Calculated properties

HSE06 on r²SCAN+rVV10 geometries predicts that a 4-layer stack of BN in Ab Ba Ac Ca stacking (atomic planes listed from the bottom, A/B/C for anions and a/b/c for cations) (remark: not checked against measurements) has a calculated band gap of 5.5 eV.